[PET-OMat-S (machine-learned potential)] HfPtGe (space group P-62m) (remark: without LO-TO splitting): top optical phonon = 241 cm-1
[rVV10] HfSnPtS6 (space group P312) (remark: without LO-TO splitting): top optical phonon = 322 cm-1
[PET-OMat-S (machine-learned potential)] Sr5Sn2 (space group C2/c) (remark: without LO-TO splitting): top optical phonon = 126 cm-1
[PET-OMat-S (machine-learned potential)] Fe7Ni2 (space group P-3m1) (remark: without LO-TO splitting): top optical phonon = 266 cm-1